DFT results

According to WC, Ge-site Bi (site 2 of 2) in Ge₂MgO₆Sn (space group R3) (1 out of 8) (remark: doubtful) has a net spin magnetic moment per cell of 0.465 μB and a largest atomic spin magnetic moment of 0.045 μB.
At the PBEsol level, O-site As (site 2 of 2) in BaO₃Sn₂ (space group C2/c) (1 out of 18) (remark: doubtful) shows a net spin magnetic moment per cell of 0.453 μB and a largest atomic spin magnetic moment of 0.088 μB.
At the r²SCAN level, W substituting for Ta in KLa2TaO6 (space group R3) (1 in 4) shows a net spin magnetic moment per cell of 1 μB and a largest atomic spin magnetic moment of 0.435 μB.
According to optPBE-vdW, O-site As (site 1 of 2) in hexagonal BaO₃Ti (space group P6₃/mmc) (1 out of 18) (remark: doubtful) has a net spin magnetic moment per cell of 0.270 μB and a largest atomic spin magnetic moment of 0.082 μB.
According to rVV10, Hf-site vanadium (site 2 of 3) in Hf₃S₅Se₃Zr (space group P3m1) (1 out of 9) (remark: doubtful: the moment doesn't fit the electron count, so bands are partly filled on this k-mesh) has a net spin magnetic moment per cell of 1.221 μB and a largest atomic spin magnetic moment of 1.239 μB.
According to PBEsol, Sc-site Mn (site 2 of 3) in InN₄Sc₃ (space group Pmmn) (1 out of 12) (remark: doubtful: the moment doesn't fit the electron count, so bands are partly filled on this k-mesh) has a net spin magnetic moment per cell of 2.247 μB and a largest atomic spin magnetic moment of 2.292 μB.
According to LDA, Br-site Te (4-fold site) in Br₄FeNa₂ (space group Cmmm) (1 out of 16) has a net spin magnetic moment per cell of 17 μB and a largest atomic spin magnetic moment of 3.659 μB.
According to DD-r2SCANH, Er substituting for La in delafossite LaCuO2 (space group R-3m) (1 in 13) has a net spin magnetic moment per cell of 3 μB and a largest atomic spin magnetic moment of 2.981 μB.